Calculated properties

KMnCl3 (P4/mbm), (100) surface, 6.9 Å film by BLYP (remark: not the ground state) → IP 4.70 eV
niobium oxydibromide (NbOBr2) (C2, No. 5) by mTASK → theoretical VBM–CBM gap 1.50 eV
Sn2Ge9Si (P3m1, No. 156), In on the Ge site (site 7 of 9), substituted fraction x = 1/36 by LDA (remark: doubtful) → net μ_spin per cell 0.000 μB, maximum atom-resolved spin moment 0.000 μB
antifluorite magnesium methanide, Pb on the Mg site, substituted fraction x = 1/32 by N12 (remark: doubtful) → net μ_spin per cell 0.223 μB, maximum atom-resolved spin moment 0.031 μB